Calculated properties

Crystal; Space group; Functional; Result
rhombohedral Sc2Se2Te; R3m; rVV10; "stiffness matrix element C13 15.17 GPa; stiffness matrix element C33 49.91 GPa; stiffness matrix element C44 12.05 GPa; VRH Poisson's ratio 0.258"
tetragonal In4AsPBi2; I-4; LAK; cell volume per atom 34.4 Å3/atom